According to AM05, the (110) surface of HfCrRuAl [F-43m] (19.8 Å film) (remark: doubtful: it includes the strain energy of another functional's geometry) has a γ_surf of 2.58 J/m^2.

At the PBEsol level, a (010)-oriented surface of monoclinic Al8CuRh2 [C2/m] (film thickness 20.4 Å) shows a γ_surf of 1.27 J/m^2.